Simulation summary

monoclinic SnGeSi4O12 (space group C2, No. 5) | MACE-MPA-0 (machine-learned potential) (remark: doubtful: the cell and its end members may not have kept one structure) | E_mix (ref. GeSi2O6 and SnSi2O6, both C2) 1.592 meV per atom